{"formula": "NaLiAs₂Se₄", "sg": "#8", "xc": "WC", "remark": "doubtful: it includes the strain energy of another functional's geometry", "energy of formation [eV/atom]": -0.5}